DFT results

Calculations on C34H28Cl4Cu2N2O8 (No. 2) with r2SCAN+rVV10 yield a V_zz(N) of -8.87 ×10²¹ V/m², an asymmetry parameter η of the N EFG tensor of 0.44, a N NQCC (absolute value) of 4.38 MHz, a highest-frequency N NQR line of 3.77 MHz, a V_zz(Cu) of -17.7 ×10²¹ V/m² and an asymmetry parameter η of the Cu EFG tensor of 0.04. Calculations on KAgH2 (No. 122) with r²SCAN yield a V_zz(K) of 0.59 ×10²¹ V/m², an asymmetry parameter η of the K EFG tensor of 0.00, a K NQCC (absolute value) of 0.855 MHz, a highest-frequency K NQR line of 0.427 MHz, a V_zz(Ag) of 2.09 ×10²¹ V/m² and an asymmetry parameter η of the Ag EFG tensor of 0.00. With r²SCAN, we obtain for TiNb5 (No. 65) a V_zz(Ti) of 0.72 ×10²¹ V/m², an asymmetry parameter η of the Ti EFG tensor of 0.76, a Ti NQCC (absolute value) of 4.31 MHz and a highest-frequency Ti NQR line of 0.866 MHz. With r²SCAN, we obtain for MgZr5Zn3 (No. 193) a V_zz(Mg) of 0.01 ×10²¹ V/m², a V_zz(Zn) of 1.51 ×10²¹ V/m², an asymmetry parameter η of the Zn EFG tensor of 0.00, a Zn NQCC (absolute value) of 4.46 MHz and a highest-frequency Zn NQR line of 1.34 MHz. Calculations on CaAg2Au4Al (No. 166) with r²SCAN yield a V_zz(Ca) of 0.43 ×10²¹ V/m², an asymmetry parameter η of the Ca EFG tensor of 0.00, a Ca NQCC (absolute value) of 0.428 MHz, a highest-frequency Ca NQR line of 0.092 MHz, a V_zz(Ag) of 0.58 ×10²¹ V/m² and an asymmetry parameter η of the Ag EFG tensor of 0.00. Calculations on Ti8FeSi2 (No. 71) with r²SCAN yield a V_zz(Fe) of 5.21 ×10²¹ V/m², an asymmetry parameter η of the Fe EFG tensor of 0.32, a V_zz(Si) of -1.58 ×10²¹ V/m² and an asymmetry parameter η of the Si EFG tensor of 0.57. Calculations on AuSn4Sb (No. 63) with r²SCAN yield a V_zz(Sb) of -8.11 ×10²¹ V/m², an asymmetry parameter η of the Sb EFG tensor of 0.41, a Sb NQCC (absolute value) of 106 MHz and a highest-frequency Sb NQR line of 31.0 MHz. Calculations on FeV5(PO4)6 (No. 1) with r2SCAN+U yield a V_zz(Fe) of 2.55 ×10²¹ V/m² and an asymmetry parameter η of the Fe EFG tensor of 0.29. With r2SCAN+U, we obtain for Cs3Np2OCl10 (C2/m) a V_zz(O) of 2.70 ×10²¹ V/m², an asymmetry parameter η of the O EFG tensor of 0.05, an O NQCC (absolute value) of 1.67 MHz and a highest-frequency O NQR line of 0.502 MHz. Calculations on HfNb2Cr8Al (No. 160) with r²SCAN yield a V_zz(Hf) of -5.26 ×10²¹ V/m², an asymmetry parameter η of the Hf EFG tensor of 0.00, a Hf NQCC (absolute value) of 428 MHz, a highest-frequency Hf NQR line of 91.8 MHz, a V_zz(Al) of -0.19 ×10²¹ V/m² and an asymmetry parameter η of the Al EFG tensor of 0.00. Calculations on CaCd3I8 (No. 166) with r2SCAN+rVV10 yield a V_zz(Ca) of 0.095 ×10²¹ V/m², an asymmetry parameter η of the Ca EFG tensor of 0.00, a Ca NQCC (absolute value) of 0.094 MHz, a highest-frequency Ca NQR line of 0.020 MHz, a V_zz(Cd) of -0.63 ×10²¹ V/m² and an asymmetry parameter η of the Cd EFG tensor of 0.04. With r2SCAN+rVV10, we obtain for SrCa5Sb4 (No. 12) a V_zz(Sr) of 6.31 ×10²¹ V/m², an asymmetry parameter η of the Sr EFG tensor of 0.44, a Sr NQCC (absolute value) of 46.5 MHz and a highest-frequency Sr NQR line of 7.63 MHz. Calculations on Mg3In3Ga2 (No. 12) with r²SCAN yield a V_zz(Ga) of -1.62 ×10²¹ V/m², an asymmetry parameter η of the Ga EFG tensor of 0.55, a Ga NQCC (absolute value) of 6.69 MHz and a highest-frequency Ga NQR line of 3.51 MHz. Calculations on Th2B2C3 (Pnnm) with r²SCAN yield a V_zz(Th) of -12.6 ×10²¹ V/m², an asymmetry parameter η of the Th EFG tensor of 0.05, a Th NQCC (absolute value) of 949 MHz, a highest-frequency Th NQR line of 285 MHz, a V_zz(B) of 1.71 ×10²¹ V/m² and an asymmetry parameter η of the B EFG tensor of 0.97. Calculations on MnFe2I6Br2 (No. 147) with r2SCAN+U+rVV10 yield a V_zz(I) of 35.0 ×10²¹ V/m², an asymmetry parameter η of the I EFG tensor of 0.68, an I NQCC (absolute value) of 581 MHz, a highest-frequency I NQR line of 162 MHz, a V_zz(Br) of 20.7 ×10²¹ V/m² and an asymmetry parameter η of the Br EFG tensor of 0.00. With r²SCAN, we obtain for Ba2RhZn3Sn4 (P-4m2) a V_zz(Ba) of -1.89 ×10²¹ V/m², an asymmetry parameter η of the Ba EFG tensor of 0.40, a Ba NQCC (absolute value) of 10.8 MHz, a highest-frequency Ba NQR line of 5.53 MHz, a V_zz(Rh) of 1.41 ×10²¹ V/m² and an asymmetry parameter η of the Rh EFG tensor of 0.00.